Computed values

Q: What does r²SCAN ΔSCF on r²SCAN+rVV10 geometries give for a surface Ta atom (bonded to H and 10 Ta; level with the adsorbate-free surface's top heavy atom; one of 2 alike) beside reacted SiH(NMe2)3 (split into C6H18N3Si (on Ta) and H (on Ta)) on clean Ta(110) (adsorbate coverage of 0.81 per nm²) (remark: its lab check passed, but had no case like this; other products may be lower)?
A: The Ta 4f7/2 core-level binding energy (CLBE, Fermi-level reference, aligned to one measured peak) is 22.05 eV, the ΔBE(Ta 4f7/2) vs. the substrate peak is 0.48 eV, the Ta 4f7/2 CLS in the initial-state approximation, relative to the substrate peak is 0.59 eV and the Ta 4f7/2 final-state shift vs. the substrate line is -0.11 eV.